Calculated properties

Measurements on CuCr2O4 (I41/amd) find a formation enthalpy of -1293.3 kJ/mol (tetragonal, 298 K). With r²SCAN+rVV10, we obtain for CuCr2O4 (space group I41/amd) a formation enthalpy of -2.00 eV/atom.
With r2SCAN, we obtain for A-site-ordered perovskite YCu3Fe4O12 a largest site-resolved magnetic moment of 3.35 μ_B, a saturation magnetisation μ_0M_s of 0.84 T, a magnitude of the spin polarization at the Fermi level of 83 % and an energy of the lowest non-ferromagnetic order relative to the ferromagnetic state of 17 meV per magnetic atom.
With r2SCAN, we obtain for Nb in dilute solid solution in triclinic ScTi9N9 (space group P-1, No. 2) a solution energy of Nb of 0.32 eV, a solution energy of Nb at the solubility limit of 0.52 eV and a Nb solute misfit volume ΔV of 2.2 Å^3.
Calculations on monoclinic ThTa2O7 (space group C2/m, No. 12) with G₀W₀@r²SCAN, before the exciton yield a calculated G0W0 band gap without excitonic effects of 4.59 eV.
With r2SCAN, we obtain for a (100)-oriented tetragonal CeNi2Sn2 surface (space group P4/nmm, No. 129) a specific surface energy of 1.15 J/m^2.
With r²SCAN+rVV10, we obtain for Sr2Pd2Sn (space group Fdd2) a K0 of 56 GPa.
Calculations on MoGeAs (space group C2/m) with r2SCAN yield a calculated energy band gap of 0.00 eV.
Calculations on monoclinic GeSiS4 (space group P21/c, No. 14) with r2SCAN (remark: or more) yield a largest principal effective mass of holes of 50 mₑ.
With r²SCAN+rVV10, we obtain for the (110) surface of AgMg2InTe4 (space group I-42m) an E_vac − E_CBM (semilocal DFT) of 4.06 eV and an IE (semilocal DFT) of 5.71 eV.
With r²SCAN+rVV10, we obtain for orthorhombic Sc11Ni4Cu9 (space group Cmmm, No. 65) a theoretical density of 5.60 g/cm^3, an E_compound − E_competing phases of 40 meV per atom, an E_coh per atom of 4.58 eV/atom and a D(EF) of 0.67 per eV per atom.
With r²SCAN+rVV10, we obtain for AgCdAlTe3 (space group P-4) a formation enthalpy of -0.43 eV/atom.
With r2SCAN, we obtain for the (101) surface of KIn2Bi3 (space group P-421m) a r2SCAN molecular adsorption energy of H2O of -0.56 eV.